With PET-OMAD-S (machine-learned potential), we obtain for trigonal Al5 As4 In1 P2 (P3m1) a lowest zone-centre optic mode frequency (negative when imaginary) of 39.00 cm⁻¹.
With r2SCAN+D3(BJ), we obtain for C42H24N16Se2 (P-1) a bulk modulus K of 13 GPa.
With DFT-r2SCAN, we obtain for orthorhombic fluorine (F) (Cmce) a calculated E$_{g}$^dir of 3.890 eV.
Calculations on monoclinic Au8 Pt3 (C2/m) with EAM (force field) yield a bulk modulus K of 188 GPa.
Calculations on Bi2GaSbTe6 (Pm) with r2SCAN+rVV10 yield a mass density of 6.998 g cm⁻³, an avg. NN distance r$_{NN}$ of 2.932 Å, a lattice parameter a of 7.423 Å, a lattice parameter b of 4.243 Å, a lattice constant c of 10.58 Å and a lattice angle β of the conventional cell of 101.8 deg.
With OFR2, we obtain for FePt2Ga (I4/mmm) (remark: doubtful: it includes the strain energy of another functional's geometry) an E$_{form}$ of -0.4 eV atom⁻¹.
With rVV10, we obtain for monoclinic scandium oxyiodide (ScOI) (C2/m) a reciprocal of the direction-averaged inverse hole effective mass of 0.713 m0, a polycrystalline shear modulus in the Voigt-Reuss-Hill approximation of 19.01 GPa, a VRH-averaged elastic modulus E of 49.04 GPa and a Hill-averaged Poisson ratio of 0.290.
Calculations on hexagonal Ba1 O3 Pd1 (P6$_{3}$mc) with MACE-MPA-0 (machine-learned potential) yield a lowest zone-centre optic mode frequency (negative when imaginary) of 72.21 cm⁻¹.
With DFT-r2SCAN, we obtain for tetragonal Fe5 Pt2 Rh1 (I4/mmm) a net spin moment of 2.0 μ_B/atom.
Calculations on TaIr2Al5 (I4/mmm) (on the lattice of TaCo2Al5) with DFT-r2SCAN yield a mean density of states in a window of roughly ±0.2 eV centred on E$_{F}$ of 0.124 states/eV per atom, a polycrystalline shear modulus in the Voigt-Reuss-Hill approximation of 147.8 GPa, a VRH-averaged elastic modulus E of 372.2 GPa, a c$_{11}$ of 442.2 GPa, a c$_{12}$ of 185.6 GPa and a c$_{13}$ of 177.3 GPa.
Calculations on monoclinic Ge1 Si1 Ti1 (P2/c) (under biaxial strain of -1.5% in the (010) plane) with PET-OMAD-S (machine-learned potential) yield an atomic volume of 14 A^3/atom.
Calculations on Mo5Ge3 (I4/mcm) (-0.75% uniaxial strain along [001]) with HISS yield a mean density of states in a window of roughly ±0.4 eV centred on E$_{F}$ of 0.464 states/eV per atom.
With DFT-HSE06, we obtain for tetragonal Al4 Ba2 Ga3 Ge1 (P$\bar{4}$m2) (under biaxial strain of +1.5% in the (001) plane) a mean density of states in a window of roughly ±0.2 eV centred on E$_{F}$ of 0.186 states/eV per atom, a strain energy E$_{s}$ of 3.397 meV/atom and a half-trace of the in-plane stress tensor (compression negative) of 1.552 GPa.
Calculations on trigonal S4 Se2 Sn2 Ti1 (P$\bar{3}$m1) with rev-vdW-DF2 (remark: doubtful: the gap is so narrow that the bands may be inverted) yield a reciprocal of the direction-averaged inverse hole effective mass of 0.401 m0.
Calculations on triclinic C$_{4}$H$_{8}$N$_{2}$O$_{2}$S (P$\bar{1}$) with r2SCAN+D4 yield an E$_{form}$ of -0.2 eV atom⁻¹.
With DFT (LDA), we obtain for GaS (R-3m) (+2.4% uniaxial strain along [11-20]) a strain energy E$_{s}$ of 3.578 meV/atom, a stress along the uniaxial loading direction (positive for tension) of 2.303 GPa and a reciprocal of the direction-averaged inverse hole effective mass of 0.328 m0.